cubic ZrCu₃LiS₄ [P-43m] was studied in HSE06, where its calculated bandgap equals 3.1 eV.